Within MACE-MPA-0 (machine-learned potential), Hf3AlC2 MAX phase is found to have a lowest optical phonon at the zone centre (negative if imaginary) of 40.27 cm⁻¹.